Computed values

zinc-blende GaAs [F-43m], Mo on Ga's site, charge +1, 2 unpaired electrons, no free-carrier scattering, 1e20 defects/cm³ by r²SCAN + T-matrix and Boltzmann transport (remark: this method missed its lab check on dopants that give free carriers; the defect's scattering is probably a little low; leaves out scattering by the defect's spin or reorientation) → lattice thermal conductivity κL at 300 K including only the force-constant perturbation of the defect 33.3 W/(m·K)
corundum (aluminum oxide), arsenic-on-oxygen substitution, -1 charge state, 1 × 10²⁰ defects per cm³, excluding phonon scattering by free carriers by PBEsol (partly with r²SCAN force constants) + T-matrix and Boltzmann transport (remark: the same calculation in r2SCAN missed its lab check on dopants that give free carriers; the defect's scattering is probably a little low) → in-plane (⊥ c) lattice thermal conductivity at 300 K 23.8 W/(m·K), κL ∥ c at 300 K 23.5 W/(m·K)
monoclinic HfO2 [P21/c], Si on Hf's site, charge -2, no free-carrier scattering, averaged over directions by HSE06 (partly with r²SCAN force constants) + T-matrix and Boltzmann transport (remark: the same calculation in r2SCAN missed its lab check on dopants that give free carriers; the defect's scattering is probably a little low; the host's anharmonic force constants fit less well than usual) → lattice contribution to the thermal conductivity at 300 K with 1 × 10¹⁷ defects per cm³ 13.1 W/(m·K), κL at 300 K with 1 × 10¹⁸ defects/cm³ 13.0 W/(m·K), lattice thermal conductivity at 300 K for a defect concentration of 1 × 10¹⁹ cm⁻³ 12.7 W/(m·K), κph (T = 300 K, N_def = 1 × 10²⁰ cm⁻³) 10.7 W/(m·K), lattice thermal conductivity (LTC) with 1 × 10^21 defects/cm^3 at T = 300 K 5.62 W/(m·K)
wurtzite aluminum nitride [P63mc], manganese-on-aluminum substitution, q = +2, S = 2/2, without phonon–carrier scattering, orientational average by r²SCAN + T-matrix and Boltzmann transport (remark: this method missed its lab check on dopants that give free carriers; the defect's scattering is probably a little low; leaves out scattering by the defect's spin or reorientation) → lattice contribution to the thermal conductivity at 300 K with 1 × 10¹⁷ defects per cm³ 344 W/(m·K), κL at 300 K with 1 × 10¹⁸ defects/cm³ 340 W/(m·K), lattice thermal conductivity at 300 K for a defect concentration of 1 × 10¹⁹ cm⁻³ 309 W/(m·K), κph (T = 300 K, N_def = 1 × 10²⁰ cm⁻³) 193 W/(m·K), lattice thermal conductivity (LTC) with 1 × 10^21 defects/cm^3 at T = 300 K 78.0 W/(m·K)
zinc-blende aluminium phosphide, zinc-on-aluminum substitution, -1 charge state, 1 × 10²⁰ defects per cm³, excluding phonon scattering by free carriers by PBEsol (partly with r²SCAN force constants) + T-matrix and Boltzmann transport (remark: the same calculation in r2SCAN missed its lab check on dopants that give free carriers; the defect's scattering is probably a little low) → lattice thermal conductivity κL at 300 K including only the force-constant perturbation of the defect 75.2 W/(m·K)
4H-silicon carbide [P63mc], gold-on-carbon substitution, polytype 4H, site C_h, q = +3, N_def = 1E20 cm^-3, carrier scattering excluded, direction-averaged by HSE06 (partly with r²SCAN force constants) + T-matrix and Boltzmann transport (remark: the same calculation in r2SCAN missed its lab check on dopants that give free carriers; from a small supercell, whose images affect the defect strongly) → phonon thermal conductivity at 300 K with the defect's mass mismatch but unchanged force constants 135 W/(m·K)
zinc-blende GaP [F-43m], Y on Ga's site, neutral by HSE06 (partly with r²SCAN force constants) + T-matrix and Boltzmann transport (remark: the same calculation in r2SCAN missed its lab check; from a small supercell, whose images affect the defect strongly) → lattice contribution to the thermal conductivity at 300 K with 1 × 10¹⁷ defects per cm³ 111 W/(m·K), κL at 300 K with 1 × 10¹⁸ defects/cm³ 98.2 W/(m·K), lattice thermal conductivity at 300 K for a defect concentration of 1 × 10¹⁹ cm⁻³ 67.9 W/(m·K), κph (T = 300 K, N_def = 1 × 10²⁰ cm⁻³) 35.5 W/(m·K), lattice thermal conductivity (LTC) with 1 × 10^21 defects/cm^3 at T = 300 K 15.0 W/(m·K)
MgO [Fm-3m], Ca on Mg's site, neutral, 1e20 defects/cm³ by HSE06 (partly with r²SCAN force constants) + T-matrix and Boltzmann transport (remark: the same calculation in r2SCAN missed its lab check) → phonon thermal conductivity at 300 K with mean free paths limited to 20 nm by boundary scattering 17.9 W/(m·K), phonon thermal conductivity at 300 K with mean free paths limited to 100 nm by boundary scattering 29.0 W/(m·K), phonon thermal conductivity at 300 K with mean free paths limited to 1000 nm by boundary scattering 39.6 W/(m·K)
diamond-cubic germanium [Fd-3m], substitutional zirconium atom, neutral, Zr relaxed off-center by r²SCAN + T-matrix and Boltzmann transport (remark: this method missed its lab check) → lattice contribution to the thermal conductivity at 300 K with 1 × 10¹⁷ defects per cm³ 60.2 W/(m·K), κL at 300 K with 1 × 10¹⁸ defects/cm³ 58.9 W/(m·K), lattice thermal conductivity at 300 K for a defect concentration of 1 × 10¹⁹ cm⁻³ 50.4 W/(m·K), κph (T = 300 K, N_def = 1 × 10²⁰ cm⁻³) 28.6 W/(m·K), lattice thermal conductivity (LTC) with 1 × 10^21 defects/cm^3 at T = 300 K 10.1 W/(m·K)
cubic BAs [F-43m], O on As's site, charge +1, O relaxed off the site, no free-carrier scattering, 1e20 defects/cm³ by r²SCAN + T-matrix and Boltzmann transport (remark: this method missed its lab check on dopants that give free carriers) → phonon thermal conductivity at 300 K with mean free paths limited to 20 nm by boundary scattering 15.5 W/(m·K), phonon thermal conductivity at 300 K with mean free paths limited to 100 nm by boundary scattering 32.6 W/(m·K), phonon thermal conductivity at 300 K with mean free paths limited to 1000 nm by boundary scattering 53.6 W/(m·K)
β-silicon nitride, carbon-on-silicon substitution, defect charge q = 0, n_def = 1 × 10^20 cm^-3, orientation-averaged by PBEsol (partly with r²SCAN force constants) + T-matrix and Boltzmann transport (remark: the same calculation in r2SCAN missed its lab check; this method makes the pure crystal's conductivity far too high) → phonon thermal conductivity at 300 K with mean free paths limited to 20 nm by boundary scattering 19.9 W/(m·K), phonon thermal conductivity at 300 K with mean free paths limited to 100 nm by boundary scattering 45.3 W/(m·K), phonon thermal conductivity at 300 K with mean free paths limited to 1000 nm by boundary scattering 89.4 W/(m·K)
wurtzite GaN [P63mc], Si on N's site, charge -1, no free-carrier scattering, 1e20 defects/cm³ by PBEsol (partly with r²SCAN force constants) + T-matrix and Boltzmann transport (remark: the same calculation in r2SCAN missed its lab check on dopants that give free carriers; the defect's scattering is probably a little low; the change in the bonds probably reaches beyond the atoms calculated) → in-plane (⊥ c) lattice thermal conductivity at 300 K 116 W/(m·K), κL ∥ c at 300 K 117 W/(m·K)